* Al4Mn3Si2 in C2: r2SCAN mass per unit volume 4.69 g/cm^3, energy relative to the most stable decomposition products 95 meV/atom, cohesive energy Ec 3.92 eV/atom, DOS(EF) 0.42 per eV per atom
* Ta4Ru5 in P-1, no spin: r2SCAN mass per unit volume 14.60 g/cm^3, cohesive energy Ec 7.44 eV/atom, DOS(EF) 0.619 per eV per atom
* AgCaO2 in C2/m: r2SCAN mass per unit volume 5.45 g/cm^3, energy relative to the most stable decomposition products 72 meV/atom, cohesive energy Ec 4.32 eV/atom
* CaMnTiN3 in C2/m: r2SCAN mass per unit volume 4.43 g/cm^3, energy relative to the most stable decomposition products -11 meV/atom, cohesive energy Ec 5.36 eV/atom